LAK on r2SCAN geometries run on amorphous InGaZnO4, O atom (bonded to 1 In, 1 Ga and 1 Zn at 1.84 to 2.12 Å), defect-free, quenched sample 6 (remark: such values missed their lab check; a learned potential made the glass) finished: quadrupole coupling C_Q of ¹⁷O = 3.78 MHz
PBEsol on r2SCAN+rVV10 geometries run on T-phase (P42/nmc) Hf0.5Zr0.5O2 (110) film with 2 layers of metal ions and vacuum on both sides, 2 O replaced (2 F for each) per 26 Å² surface cell per side, layer-by-layer Hf/Zr ordering, indices of the 3.6 × 3.6 × 5.2 Å bulk cell (remark: not checked against measurements; the film left that phase as it relaxed, and what it became depends on the search; the bare film was held to its symmetry) finished: energy change from the bare film (per O replaced by 2 F, taking up HF and giving off H2O, negative if favorable) = -3.509 eV
DD-r2SCAN run on cubic Y2O3 (space group Ia-3), vacancy of Y, in its lowest form at each charge (remark: the supercell may bias an open shell's anisotropy; not checked against measurements) finished: lowest principal value of the elastic dipole (positive if it expands the crystal) (charge 0) = -3.9 eV, middle principal value of the elastic dipole (positive if it expands the crystal) (charge 0) = 7.4 eV, highest principal value of the elastic dipole (positive if it expands the crystal) (charge 0) = 9.8 eV
r2SCAN meta-GGA run on monoclinic hafnium oxide (space group P2_1/c, no. 14), O monovacancy, q = +2, 3-fold coordinated O site, host O–Hf bond lengths 2.04–2.14 Å finished: Bader charge of Hf (one atom 4.2 Å from the defect's centre) = 2.65 e, Bader charge of O (one atom 4.3 Å from the defect's centre) = -1.33 e
r2SCAN+rVV10 run on bare W(110), tetrakis(dimethylamido)zirconium adsorbed on a full inhibitor layer of bis(dimethylamino)dimethylsilane (bound by SiMe2(NMe2)2 → SiC4H12N* + C2H6N*; 1.3 per nm²), 1.48 nm² cell finished: shortest distance from the molecule's H to an inhibitor's H = 2.20 Å, height of the precursor's Zr above the undisturbed layer's top heavy atom = 3.1 Å, net Bader charge of the adsorbed molecule = -0.01 e
scalar-relativistic PBE0 run on an isolated pair of neutral Cr and Se atoms, lowest electronic state found, relative to the separate atoms (remark: not checked against measurements) finished: interaction energy (2 Å apart) = -2.106 eV
ωB97M-V//ωB97X-D3(BJ) run on gas-phase fragmentation of the CH2CHO⁻ anion to H⁻ and neutral CHCHO, parent molecule: vinoxy radical (remark: not checked against measurements; a species has a lower, rearranged form) finished: dissociation energy at 0 K = 5.71 eV
DFT (PBEsol) run on monoclinic (P21/c) Hf0.5Zr0.5O2 with Al on 6.25% of the cation sites and compensating vacancies on 1.56% of the O sites, stress-free, one quasi-random Hf15Zr15Al2O63 cell (remark: not checked against measurements) finished: shortest edge of the pseudocubic cell = 5.109 Å, middle edge of the pseudocubic cell = 5.154 Å, longest edge of the pseudocubic cell = 5.282 Å
rev-vdW-DF2 run on reaction cyclo[CH2CHCHCHCHCH]* → C6H6* + H* on Si-terminated tetragonal MoSi2(112) finished: C-H distance in the transition state (breaking bond) = 1.55 Å, magnitude of the transition state's imaginary frequency (rigid slab) = 722 cm-1, net Bader charge on the adsorbate in the transition state = -0.53 e, zero-point correction to the forward barrier = -0.16 eV
r2SCAN+rVV10 run on atomic O adsorbed on bare bixbyite In2O3(111), adsorbate loading of 0.56 per nm² (remark: a bond of the surface opens) finished: shortest bond from adsorbate O to surface In = 2.06 Å, shortest bond from adsorbate O to surface O = 1.48 Å
rev-vdW-DF2//r2SCAN+rVV10 run on fluorinated α-Al2O3(0001), θ(F) = 10.2 nm⁻², reaction Al(acac)2* + F* + Sn(acac)2(g) → Al(acac)3* + SnF(acac)(g) at a top Al atom (originally bonded to 3 F and 3 O), rebuilt surface structure, A_cell = 1.37 nm² (remark: not checked against measurements; a state may be metastable; crowded by its periodic images; the starting site has a lower form; the surface has many rebuilt forms, and lower ones may exist) finished: reaction energy of the ligand's uptake = 0.03 eV
r2SCAN ΔSCF on r2SCAN+rVV10 geometries run on bare AlN(10-10), surface Al atom (bonded to 3 N, and to F of the adsorbate; 0.1 Å above the adsorbate-free surface's top heavy atom; Al-N 1.84 to 1.91 Å, Al-adsorbate F 1.71 Å; one of 2 alike) beside reacted WF6 (split into F4W (on Al and N) and 2 × F (on Al)), coverage 1.08 per nm² (remark: its lab check passed, but had no case like this; other products may be lower) finished: core-level Al 2p3/2 binding-energy shift (relative to the substrate's own line) = 0.98 eV, initial-state part of the Al 2p3/2 shift (relative to the substrate's own line) = 0.58 eV, final-state (screening) part of the Al 2p3/2 shift (relative to the substrate's own line) = 0.40 eV
ωB97M-V//ωB97X-D3(BJ) run on gas-phase dissociative ionization e⁻ + MoCp(allyl)(CO)2 → MoCp(CO)2⁺ + allyl + 2 e⁻ (remark: not checked against measurements; a ground state's spin is unsure) finished: thermochemical threshold energy at 0 K = 10.15 eV
PBEsol on HSE06 geometries run on alpha-quartz silica (space group P3_221, no. 154), Sn incorporated on the Si sublattice paired with F incorporated on the O sublattice, charge 0, spin 1/2, about C1 symmetry, nucleus: F with 1 Si at 1.58 Å, part of the defect, 2.9 Å from the atom with the most spin finished: net spin on the atom (in its Voronoi cell) = 0.001 electrons
rev-vdW-DF2 on r2SCAN+rVV10 geometries run on one Sn atom on free-standing graphene with a four-atom hole (one C and its three neighbours) (remark: the same calculation in r2SCAN+rVV10 missed its lab check; a lower path may be missing) finished: energy relative to the free atom (at the transition state for passing through) = -0.25 eV, energy relative to an adatom on the pristine sheet (at the transition state for passing through) = 0.23 eV
optB88-vdW//rev-vdW-DF2 run on splitting of CH3NH2* into co-products CH3* and NH2* on the (111) face of molybdenum (remark: not checked against measurements) finished: reaction energy (each species adsorbed separately) = -0.97 eV